First-principles data

Crystal; Space group; Method; Result; experimental value
W2Bi3SbO12; P1; r2SCAN shifted to the HSE06 gap; "long-wavelength refractive index 2.34; ε∞ 5.47; real refractive index (589 nm) 2.43; long-wavelength Δn 0.063; Δn(589 nm) 0.080; Vd 20"; -
Al2MnCa2Si3O13; P2_1/m; r2SCAN+U shifted to the HSE06 gap; "long-wavelength refractive index 1.81; ε∞ 3.29; real refractive index (589 nm) 1.86; long-wavelength Δn 0.043; Δn(589 nm) 0.067; energy at which direct absorption first reaches 1 per micrometre 1.50 eV"; -
Ba4TbSbO8; Cmmm; r2SCAN shifted to the HSE06 gap; "long-wavelength refractive index 1.91; ε∞ 3.66; real refractive index (589 nm) 1.95; long-wavelength Δn 0.036; Δn(589 nm) 0.038; Vd 41"; -
Pu2H2Br3Cl; P3m1; r2SCAN+rVV10 shifted to the HSE06 gap; "long-wavelength refractive index 2.00; ε∞ 4.00; real refractive index (589 nm) 2.05; long-wavelength Δn 0.118; Δn(589 nm) 0.161; Vd 21"; -
Cr2ZrO8; P-3m1; r2SCAN+rVV10 shifted to the HSE06 gap; "long-wavelength refractive index 2.25; ε∞ 5.05; real refractive index (589 nm) 2.38; long-wavelength Δn 0.022; Δn(589 nm) 0.013; Vd 12"; -
Ba3SiO8PH; C2; r2SCAN shifted to the HSE06 gap; "long-wavelength refractive index 1.74; ε∞ 3.03; real refractive index (589 nm) 1.76; long-wavelength Δn 0.027; Δn(589 nm) 0.029; Vd 63"; -
HgGa4P4Se; R3m; r2SCAN shifted to the HSE06 gap; "long-wavelength refractive index 3.02; ε∞ 9.12; real refractive index (589 nm) 3.43; long-wavelength Δn 0.123; Δn(589 nm) 0.170; energy at which direct absorption first reaches 1 per micrometre 1.77 eV"; -
MnZn4OS4; Cm; r2SCAN shifted to the HSE06 gap; "long-wavelength refractive index 2.29; ε∞ 5.24; real refractive index (589 nm) 2.41; long-wavelength Δn 0.023; Δn(589 nm) 0.033; energy at which direct absorption first reaches 1 per micrometre 2.67 eV"; -
K3Na2LiTeO6; Cc; r2SCAN shifted to the HSE06 gap; "long-wavelength refractive index 1.67; ε∞ 2.80; real refractive index (589 nm) 1.70; long-wavelength Δn 0.020; Δn(589 nm) 0.021; Vd 41"; -
UCs3F8; P6_3mc; r2SCAN+U shifted to the HSE06 gap; "long-wavelength refractive index 1.54; ε∞ 2.37; real refractive index (589 nm) 1.55; long-wavelength Δn 0.000; Δn(589 nm) 0.000; Vd 56"; -
Sn2Mg2K3Rb; Pm; r2SCAN shifted to the HSE06 gap; "long-wavelength refractive index 3.37; ε∞ 11.4; real refractive index (589 nm) 3.38; long-wavelength Δn 0.708; Δn(589 nm) 1.527; energy at which direct absorption first reaches 1 per micrometre 0.81 eV"; -
SeF; P1; r2SCAN+rVV10 shifted to the HSE06 gap; "long-wavelength refractive index 2.09; ε∞ 4.35; real refractive index (589 nm) 2.26; long-wavelength Δn 0.438; Δn(589 nm) 0.644; Vd 5.9"; -
ZnK2SiO4; Pca2_1; r2SCAN shifted to the HSE06 gap; "long-wavelength refractive index 1.63; ε∞ 2.64; real refractive index (589 nm) 1.64; long-wavelength Δn 0.004; Δn(589 nm) 0.004; Vd 60"; ZnK2SiO4 (isometric): refractive index = 1.622 (at 589 nm)
Rb3HSe; Pm-3m; r2SCAN+rVV10 shifted to the HSE06 gap; "long-wavelength refractive index 1.88; ε∞ 3.55; real refractive index (589 nm) 1.97; Vd 13; energy at which direct absorption first reaches 1 per micrometre 3.43 eV; computed offset of the absorption onset above the band gap 0.02 eV"; -
PdZnAg2F6; P2_1/c; r2SCAN shifted to the HSE06 gap; "long-wavelength refractive index 1.81; ε∞ 3.27; real refractive index (589 nm) 1.87; long-wavelength Δn 0.066; Δn(589 nm) 0.091; Vd 16"; -
magnesium indium sulfide (MgIn2S4); P4_122; r2SCAN shifted to the HSE06 gap; "long-wavelength refractive index 2.45; ε∞ 5.99; real refractive index (589 nm) 2.66; long-wavelength Δn 0.003; Δn(589 nm) 0.000; energy at which direct absorption first reaches 1 per micrometre 2.27 eV"; -
PaLi3I2Cl6; C2/m; r2SCAN+rVV10 shifted to the HSE06 gap; "long-wavelength refractive index 1.93; ε∞ 3.74; real refractive index (589 nm) 2.13; long-wavelength Δn 0.036; Δn(589 nm) 0.123; energy at which direct absorption first reaches 1 per micrometre 2.18 eV"; -
Sn5CaTe6; C2/m; r2SCAN+rVV10 shifted to the HSE06 gap; "long-wavelength refractive index 5.34; ε∞ 28.5; real refractive index (589 nm) 4.80; long-wavelength Δn 0.093; Δn(589 nm) 1.383; energy at which direct absorption first reaches 1 per micrometre 0.88 eV"; -
ZnSbF7; Imma; r2SCAN shifted to the HSE06 gap; "long-wavelength refractive index 1.40; ε∞ 1.97; real refractive index (589 nm) 1.41; long-wavelength Δn 0.006; Δn(589 nm) 0.006; Vd 77"; -
PtAgF5; C2/c; r2SCAN shifted to the HSE06 gap; "long-wavelength refractive index 1.87; ε∞ 3.51; real refractive index (589 nm) 1.89; long-wavelength Δn 0.131; Δn(589 nm) 0.346; energy at which direct absorption first reaches 1 per micrometre 1.80 eV"; -
AlAcCaS4; P2_1/m; r2SCAN shifted to the HSE06 gap; "long-wavelength refractive index 2.25; ε∞ 5.07; real refractive index (589 nm) 2.34; long-wavelength Δn 0.078; Δn(589 nm) 0.085; Vd 20"; -
WCs2Br2Cl4; I4/mmm; r2SCAN+U+rVV10 shifted to the HSE06 gap; "long-wavelength refractive index 1.92; ε∞ 3.70; real refractive index (589 nm) 2.01; long-wavelength Δn 0.003; Δn(589 nm) 0.022; energy at which direct absorption first reaches 1 per micrometre 3.19 eV"; -
AgLiSe; Pmn2_1; r2SCAN shifted to the HSE06 gap; "long-wavelength refractive index 2.45; ε∞ 6.02; real refractive index (589 nm) 2.62; long-wavelength Δn 0.171; Δn(589 nm) 0.203; energy at which direct absorption first reaches 1 per micrometre 1.57 eV"; -
HgGdKTe3; Cmcm; r2SCAN+rVV10 shifted to the HSE06 gap; "long-wavelength refractive index 2.77; ε∞ 7.67; real refractive index (589 nm) 3.24; long-wavelength Δn 0.183; Δn(589 nm) 0.314; energy at which direct absorption first reaches 1 per micrometre 1.85 eV"; -
LiIn2GaI4; P2/m; r2SCAN+rVV10 shifted to the HSE06 gap; "long-wavelength refractive index 2.62; ε∞ 6.89; real refractive index (589 nm) 3.00; long-wavelength Δn 0.093; Δn(589 nm) 0.190; energy at which direct absorption first reaches 1 per micrometre 1.69 eV"; -
C12H24Cl4CuN6O8S2; P-1; r2SCAN+rVV10 shifted to the HSE06 gap; "long-wavelength refractive index 1.72; ε∞ 2.95; real refractive index (589 nm) 1.75; long-wavelength Δn 0.278; Δn(589 nm) 0.310; Vd 31"; -
PdBrCl3; P1; r2SCAN+rVV10 shifted to the HSE06 gap; "long-wavelength refractive index 2.59; ε∞ 6.73; real refractive index (589 nm) 3.42; long-wavelength Δn 0.685; Δn(589 nm) 1.308; energy at which direct absorption first reaches 1 per micrometre 1.58 eV"; -
Cs3Ce2TbS6; C2/m; r2SCAN+rVV10 shifted to the HSE06 gap; "long-wavelength refractive index 2.02; ε∞ 4.06; real refractive index (589 nm) 2.07; long-wavelength Δn 0.062; Δn(589 nm) 0.072; Vd 24"; -
hexagonal plutonium trihydride; P6_3/mmc; r2SCAN shifted to the HSE06 gap; "long-wavelength refractive index 2.96; ε∞ 8.78; real refractive index (589 nm) 2.94; long-wavelength Δn 0.374; Δn(589 nm) 0.378; energy at which direct absorption first reaches 1 per micrometre 1.08 eV"; -
PuKRbF6; P-31c; r2SCAN shifted to the HSE06 gap; "long-wavelength refractive index 1.41; ε∞ 1.97; real refractive index (589 nm) 1.41; long-wavelength Δn 0.034; Δn(589 nm) 0.036; Vd 79"; -
Pb2CrTaO6; Fm-3m; r2SCAN+U shifted to the HSE06 gap; "long-wavelength refractive index 2.45; ε∞ 5.98; real refractive index (589 nm) 2.54; Vd 23; energy at which direct absorption first reaches 1 per micrometre 4.18 eV; computed offset of the absorption onset above the band gap 0.53 eV"; -
AlPbCa2F9; P-1; r2SCAN+rVV10 shifted to the HSE06 gap; "long-wavelength refractive index 1.56; ε∞ 2.43; real refractive index (589 nm) 1.57; long-wavelength Δn 0.018; Δn(589 nm) 0.018; Vd 65"; -